Simulation summary

Compound	Space group	System	Method	Result
LaMnFeSi2	I-4m2, #119	-	HSEsol	calculated bandgap 0.0 eV
Hf2IrAl3	P63/mmc	(10-10) surface, 13.5 Å film	PET-OMat-S (machine-learned potential)	specific surface energy 1.6 J m-2